Calculated properties

compound  symmetry  case  method  remark  result
ZnAl2O4 spinel  Fd-3m  -0.75% uniaxial strain along [111]  r2SCAN+D3(BJ)  -  computed smallest valence-to-conduction band gap at the same k-point 4.821 eV
Ca₂Ni₃Pt  R3̄m  -  r2SCAN-L  -  volume per atom 16.2 Å³ per atom
Ge₂LaNiRu  I4̄m2  -  r2SCAN meta-GGA  without LO-TO splitting  highest Γ-point phonon frequency 275 cm^-1
Cd₂Se₅Zn₃  R3m  -  DFT (PBEsol)  doubtful  mean electronic dielectric constant ε∞ 7.729; directionally averaged long-wavelength refractive index 2.780
Ag₂InNi₃  R3̄m  -  DFT (PBEsol)  doubtful  ρab (phonon-limited, 300 K) 20.27 uOhm cm
GaAl2As3  Cmc21  on the lattice of GaAl2P3  HSE06 hybrid DFT  -  computed VBM–CBM gap 2.15 eV
η-N₂Ti₃  R3̄m  -  RPA@r2SCAN  -  enthalpy of formation -1.51 eV atom⁻¹
AsAuSr₂  Fm3̄m  -  DFT (PBEsol)  without LO-TO splitting  highest Γ-point phonon frequency 128 cm^-1
LiCu3  Pm-3m  +1.2% shear strain between [110] and [001]  vdW-DF2  doubtful  mean carrier speed at the Fermi energy 7.896 10⁵ m/s
BaBiK  F4̄3m  -  DFT (PBEsol)  -  volume per atom 47.1 Å³ per atom
AlN₂Sc  P4/mmm  -  SCAN  -  volume per atom 10.0 Å³ per atom
BaSr2In4O9  R32  -  DFT (PBEsol)  -  computed VBM–CBM gap 1.66 eV
Au₄Cs₃I₂Rb₃  C2/m  -  r2SCAN meta-GGA  -  volume per atom 48.6 Å³ per atom
AsOScZn  R3̄m  -  DFT (PBEsol)  -  volume per atom 15.3 Å³ per atom
GaLaY₂  P4/mmm  -  r2SCAN+D3(BJ)-ATM  -  volume per atom 28.6 Å³ per atom
AgAl₅  C2/m  cell parameters taken from NiAl₅  DFT-LDA  -  D(E) averaged from about 0.2 eV below to about 0.2 eV above EF 0.365 states/eV per atom